DFT results

crystal & theory & remark & result & experiment \\
\hline
Cu solute in Ru & r²SCAN & - & sensitivity of stacking-fault energy to solute concentration -34.320 mJ/m² per at.%; stacking-fault formation energy per unit area in the pure metal 702.062 mJ/m²; lattice volume expansion per solute atom -1.188 Å3 & - \\
monolayer BiOCl on a WSi2 (110) electrode & r²SCAN+rVV10 & the sheet didn't stay whole & work of separation without relaxation 0.516 J m⁻²; out-of-plane spacing between the 2D layer and the electrode 2.846 angstrom; WF of the contact 4.317 eV; E_vac(with sheet) − E_vac(without sheet) -0.085 eV & - \\
ZrRu2–6H-SiC (0001) interface & r²SCAN & - & interfacial energy σ 0.88 J m⁻² & - \\
Ru(0001) on LiF(001) (rock salt structure) & r²SCAN+rVV10 & - & vertical distance across the interface 2.94 angstrom & - \\
GeF2 (011) (P212121)/InSb (110) (F-43m) interface & r²SCAN+rVV10 & - & ideal work of separation 0.22 J m⁻²; smallest cross-interface atomic separation 2.35 angstrom; interface dipole -0.03 eV & - \\
In2Se3-oct on MoTe2 & r²SCAN+rVV10 with HSE06 band edges & unreliable, as it has next to no gap & conduction band lineup (In2Se3-oct measured from MoTe2) -1.152 eV & - \\
YGa2 (0001) (P6/mmm)/InAs (111)A (F-43m) interface & r²SCAN+rVV10 & - & smallest cross-interface atomic separation 2.66 angstrom; interface dipole -1.09 eV & - \\
crystalline Cu on top of ZrO2, with 7 interfacial O atoms per nm² & r²SCAN & a learned potential made the glass; this method failed its lab check & Φ_m,eff 5.481 eV & - \\
LaIn0.75Lu0.25O3–LaSc0.25In0.75O3 heterointerface on a (001) LaSc0.25In0.75O3 substrate & a dielectric-dependent hybrid with spin–orbit coupling & this method failed a lab check: barrier for electrons & conduction band lineup (LaSc0.25In0.75O3 measured from LaIn0.75Lu0.25O3) 0.097 eV & - \\
Pt3Sn (111) on Zr-terminated orthorhombic perovskite-structured SrZrO3 (010) & r²SCAN+rVV10 & this method failed a lab check: a work of adhesion's change between two substrates & ideal work of separation 1.18 J m⁻²; work of adhesion (capped at twice the metal surface energy) 1.18 J m⁻²; equilibrium contact angle 108 degrees & - \\
monolayer ZrNCl on an In (101) electrode & r²SCAN+rVV10 & - & work of separation without relaxation 0.317 J m⁻²; out-of-plane spacing between the 2D layer and the electrode 3.358 angstrom; WF of the contact 3.899 eV; E_vac(with sheet) − E_vac(without sheet) 0.820 eV & - \\
F-43m SiGe(110) on P-4m2 Ga2AsP(100) [zincblende (110)] & HSE & not checked against measurements & valence band lineup (SiGe measured from Ga2AsP) 0.49 eV; conduction band lineup (SiGe measured from Ga2AsP) -0.25 eV & - \\
Ru–Ge (111) interface & r²SCAN with HSE06 band edges & - & n-type barrier height 0.47 eV; p-type barrier height 0.18 eV & Ru on Ge: Schottky barrier for electrons 0.38 eV (300 K, n-type, highest reported value) \\
GaAs–In0.25Al0.75P heterointerface on a (001) GaAs substrate & HSE06 with spin–orbit coupling & - & conduction band lineup (In0.25Al0.75P measured from GaAs) -0.080 eV; valence band lineup (GaAs measured from In0.25Al0.75P) 0.824 eV; calculated band gap of GaAs 1.304 eV; calculated band gap of In0.25Al0.75P 2.049 eV & - \\
Cu (001) on Co2Si-structured Ni2Si (100) & r²SCAN+rVV10 & - & ideal work of separation 3.22 J m⁻²; work of adhesion (capped at twice the metal surface energy) 3.22 J m⁻²; equilibrium contact angle 53 degrees; vertical distance across the interface 1.45 angstrom & - \\
Hf0.6Zr0.4O2 on a GaN substrate & r²SCAN with hybrid band edges & a learned potential made the glass & valence band lineup (GaN measured from Hf0.6Zr0.4O2) 1.188 eV & - \\
monolayer GaSe on a Ti (11-20) electrode & r²SCAN+rVV10 & the sheet didn't stay whole & work of separation without relaxation 4.784 J m⁻²; out-of-plane spacing between the 2D layer and the electrode 1.741 angstrom; WF of the contact 3.253 eV; E_vac(with sheet) − E_vac(without sheet) 1.769 eV & - \\
CuAlTe2 (001) (I-42d)/CdZnTe2 (001) (P-4m2) [zincblende (100)] interface & HSE & not checked against measurements & valence band lineup (CuAlTe2 measured from CdZnTe2) 0.36 eV; conduction band lineup (CuAlTe2 measured from CdZnTe2) 0.94 eV & - \\
Nb4AlC3 (0001) (P63/mmc)/BN (110) (F-43m) interface & r²SCAN+rVV10 & this method failed a lab check: work of separation & ideal work of separation 2.72 J m⁻² & - \\
In0.375Al0.625As0.8125Sb0.1875–Al0.5625Ga0.4375Sb heterointerface on a (001) InAs0.6875P0.3125 substrate & HSE06 with spin–orbit coupling & - & conduction band lineup (Al0.5625Ga0.4375Sb measured from In0.375Al0.625As0.8125Sb0.1875) 0.490 eV; valence band lineup (In0.375Al0.625As0.8125Sb0.1875 measured from Al0.5625Ga0.4375Sb) -0.533 eV; calculated band gap of In0.375Al0.625As0.8125Sb0.1875 1.202 eV; calculated band gap of Al0.5625Ga0.4375Sb 1.158 eV & - \\
HfB2 (10-11) (P6/mmm)/BaTiO3 (11-20) (R3m) interface & r²SCAN+rVV10 & - & smallest cross-interface atomic separation 1.49 angstrom; interface dipole 0.83 eV & - \\
GaN (110) (F-43m)/SnSe (100) (Pnma) interface & r²SCAN+rVV10 with HSE06 band edges & - & valence band lineup (GaN measured from SnSe) -1.48 eV; conduction band lineup (GaN measured from SnSe) 0.54 eV & - \\
R-3m KLuS2(10-14) on R-3c TeO3(01-12) & r²SCAN+rVV10 & - & ideal work of separation 1.65 J m⁻²; smallest cross-interface atomic separation 1.69 angstrom; interface dipole -4.08 eV & - \\
Fm-3m Ag(111) on P6/mmm YSi2(10-11) & r²SCAN+rVV10 & - & ideal work of separation 1.66 J m⁻²; smallest cross-interface atomic separation 2.46 angstrom; ΔΦ (Ag relative to YSi2) 0.49 eV & - \\
W3Tl on top of SiO2 & r²SCAN & a learned potential made the glass & Φ_m,eff 4.100 eV; work function Φ of the detached electrode 4.072 eV; ideal work of separation with unrelaxed surfaces 0.304 J m⁻² & - \\
PrMg2 (110) (Fd-3m)/TaRu (101) (P4/mmm) interface & r²SCAN+rVV10 & - & ideal work of separation 2.83 J m⁻²; smallest cross-interface atomic separation 2.80 angstrom; ΔΦ (PrMg2 relative to TaRu) -1.50 eV & - \\
RhTe2–GaN (0001) interface & r²SCAN & - & interfacial energy σ 1.27 J m⁻² & - \\
In0.625Al0.375As0.75P0.25–In0.4375Al0.3125Ga0.25As heterointerface on a (001) InP substrate & HSE06 with spin–orbit coupling & - & conduction band lineup (In0.4375Al0.3125Ga0.25As measured from In0.625Al0.375As0.75P0.25) -0.137 eV; valence band lineup (In0.625Al0.375As0.75P0.25 measured from In0.4375Al0.3125Ga0.25As) -0.139 eV; calculated band gap of In0.625Al0.375As0.75P0.25 1.369 eV; calculated band gap of In0.4375Al0.3125Ga0.25As 1.094 eV & - \\
TaPtTe5 bilayer & r²SCAN+rVV10 & - & normal interface stiffness (K_nn) 51.7 GPa/nm; interlayer shear stiffness 10.0 GPa/nm; interlayer gap d_gap (nucleus to nucleus) 2.361 angstrom & - \\
P-6m2 ZrTe(10-10) on Cmc21 Bi2SiO5(100) & r²SCAN+rVV10 with HSE06 band edges & this method failed a lab check: a barrier's change between two metals on one substrate & p-type barrier height 2.86 eV & - \\
RuAs2 (010) (Pnnm)/BaCl2 (001) (Pnma) interface & r²SCAN+rVV10 with HSE06 band edges & - & valence band lineup (RuAs2 measured from BaCl2) 2.09 eV; conduction band lineup (RuAs2 measured from BaCl2) -3.16 eV & - \\
InSe (0001) (P63/mmc)/Na2PtO2 (001) (Immm) interface & r²SCAN+rVV10 & - & ideal work of separation 0.34 J m⁻²; smallest cross-interface atomic separation 2.95 angstrom; interface dipole 1.33 eV & - \\